DFT results

crystal, case, theory, remark, result
monoclinic hafnium oxide, "carbon interstitial defect, net spin 1 μB at charge +3 and 0 μB at charge +2, in a metastable form at charge +2", HSE06 + one-dimensional multiphonon theory, "one charge is never the lowest (negative U); other routes probably dominate; such values missed their lab check badly, and real capture can be far faster", "direct nonradiative multiphonon electron capture cross section at T = 300 K, initial charge state +3 1.9e-17 cm²; direct nonradiative multiphonon electron capture cross section at T = 150 K, initial charge state +3 4.8e-18 cm²; direct nonradiative multiphonon electron capture cross section at T = 450 K, initial charge state +3 8.2e-17 cm²; Cn (300 K, direct multiphonon capture, defect charge q = +3 before capture) 1.7e-10 cm³/s; apparent activation energy for thermally activated electron capture, from σn(T) near 300 K, capture at charge +3 0.08 eV"
gas-phase dissociative ionization e⁻ + Al(NEt2) → Al + NEt2⁺ (rearranged) + 2 e⁻, -, PBE0-D3(BJ)//ωB97X-D3(BJ), not checked against measurements, 0 K thermochemical threshold energy 8.72 eV